OH-terminated SiO₂(101) (α-cristobalite, single silanols, 4.9 OH nm⁻²), etch step (*NH)2(*O)SiF + HF(g) + HF(g) → (*NH)2SiF2 + *OH + HF(g) (HF breaking the Si-O back bond, with a second HF as the proton's relay; NH in place of two of the site's O neighbours), 1.63 nm² cell by r²SCAN+rVV10 -> interatomic distance between the newly bonded Si and F atoms in the product 1.60 Å, interatomic distance between the newly bonded O and H atoms in the product 0.96 Å
β-phase Si₃N₄ (0001) surface functionalized with NH₂ at 6.0 groups/nm² and NH at 6.0 groups/nm², etch step (*N)2(*NH)Si(CH3) + HF(g) → (*N)2(*NH)SiF + CH4(g) (HF replacing CH3), 1.50 nm² cell by r²SCAN+rVV10 -> interatomic distance between the newly bonded Si and F atoms in the product 1.62 Å